Computed values

| formula | space group | system | method | remark | ionization energy [eV] |
|---|---|---|---|---|---|
| ordered Cd0.5Hg0.5Te | - | thin film exposing the (001) face, thickness ≈ 12 Å, indices referred to the ordered cell, Se substituted for the outermost Te | WC | - | 4.94 |
| perovskite SrHfS3 | Pnma | (100) surface, 7.0 Å film | r2SCAN+D3(BJ)+SOC | - | 6.25 |
| (001) ordered Ga0.5Al0.5P surface | No. 10 | film thickness 6.5 Å | PBEsol+D3(BJ)+SOC | - | 5.61 |
| La2OSe2 | Cmc21 | (110) surface, 8.0 Å film | DFT (r2SCAN) | - | 5.48 |
| CaGe2P2 | No. 166 | atomically thin sheet, 1 ML | TM | - | 4.82 |
| K5AuCl4 | C2/m | (010) surface, 8.9 Å film | hybrid DFT (HSE06) | - | 5.10 |
| Sn4PtS8Se2 | No. 8 | atomically thin sheet, thickness of 2 layers | r2SCAN+D3(BJ)-ATM | doubtful: the reference from which the result counts may be unsound | 6.44 |
| MgBe2Te3 | Cc | (010) surface, 12.6 Å film | hybrid DFT (HSE06) | - | 5.78 |
| (001) ordered Ga0.2Al0.8N surface | No. 71 | film thickness 21.7 Å | DFT (PBEsol) | - | 4.58 |
| (11-20) SrCuBi surface | No. 187 | film thickness 4.5 Å | hybrid DFT (HSE06) | - | 3.32 |
| (100) MgAg2GeS4 surface | No. 82 | film thickness 5.6 Å | DFT (LDA) | - | 5.95 |
| Ca2AgAuAs2 | - | thin film exposing the (11-20) face, thickness ≈ 9 Å, Li substituted for the outermost Ag | DFT (PBEsol) | - | 3.79 |
| (11-20) ordered Cd0.5Hg0.5S0.5Se0.5 surface | No. 156 | film thickness 6.3 Å | hybrid DFT (HSE06) | - | 6.28 |
| (11-20) ordered Mg0.4Cd0.6S0.6Se0.4 surface | No. 160 | film thickness 8.3 Å | DFT (r2SCAN) | - | 6.14 |
| MgY2GeO6 | R-3 | (11-20) surface, 5.4 Å film | hybrid DFT (HSE06) | - | 7.19 |
| PbSn4Se5 | C2/m | (100) surface, 18.3 Å film | LAK | doubtful: the cells may differ in a second way, such as a distortion that only some of them made, so their differences needn't come from the stated change | 4.54 |
| B4PAsSb2 | R3m | (11-20) surface, 3.5 Å film | DFT (r2SCAN) | - | 5.49 |
| Rb2PdH4 | I4/mmm | (100) surface, 15.0 Å film | r2SCAN+rVV10 | - | 4.71 |
| (001) trirutile-type nickel tantalate surface | - | film thickness 18.0 Å | DFT (PBEsol) | - | 6.20 |
| (010) BaAuSbTe3 surface | No. 11 | film thickness 11.1 Å | vdW-DF2 | - | 4.69 |
| (11-20) TlGeSbBr6 surface | No. 149 | film thickness 3.6 Å | HISS | - | 7.21 |
| LiNbO3-type MgTiO3 | R3c | (11-20) surface, 7.6 Å film | DFT (PBEsol) | - | 6.97 |
| (010) Sr2ZnNBi surface | No. 11 | film thickness 4.2 Å | vdW-DF-cx | - | 1.87 |
| InGa5Te4S2 | No. 8 | atomically thin sheet, 1 ML | r2SCAN+D3(BJ) | doubtful | 5.56 |